First-principles data

compound; space group; system; functional; remark; result
bixbyite In2O3; No. 206; N-for-O substitution next to a N-for-O substitution, charge +3, spin 1/2, about C1 symmetry, nucleus: In with 5 O at 2.09 to 2.20 Å and 1 N at 2.45 Å, 3.25 Å from the atom with the most spin; DD-PBE0 on HSE06 geometries; -; "quadrupole coupling eQVzz/h of ¹¹⁵In 172 MHz; net spin on the atom (in its Voronoi cell) 0.025 electrons"
InGaZnO4; P2/m; vacancy of Zn, Ga and Zn ordered in rows, charge -1, spin 1/2, about Cs symmetry, nucleus: In with 6 O at 2.13 to 2.23 Å, 2.21 Å from the atom with the most spin, mean of 2 alike; HSE06; this charge is never the stable one; "quadrupole coupling eQVzz/h of ¹¹⁵In 191 MHz; field-gradient asymmetry η 0.63; net spin on the atom (in its Voronoi cell) -0.006 electrons; net s spin on the atom (in its PAW sphere) -0.007 electrons; net p spin on the atom (in its PAW sphere) -0.006 electrons; net d spin on the atom (in its PAW sphere) 0.004 electrons"